formula, case, functional, remark, co-adsorption energy of both molecules before reaction (negative if bound) [eV], reaction energy (from the separated reactants to the separated products) [eV]
"amorphous SiO2 surface with OSiMe3 and OH coverages of 2.1 and 2.1 nm⁻², respectively", "etch step (*O)3Si(OH) + HF(g) + H2O(g) → (*O)2SiF(OH) + *OH + H2O(g) (HF breaking the Si-O back bond, with H2O as the proton's relay), surface Si with pre-reaction bonds to O of 1.60, 1.61, 1.62 and 1.65 Å, of which the 1.61 Å one breaks, lateral cell area 1.45 nm²", HSE06-D3(BJ)//r2SCAN+rVV10 with a ωB97M-V cluster correction, not checked against measurements; one patch of a glass that a learned potential made; one site of one small amorphous model, -1.06, 0.79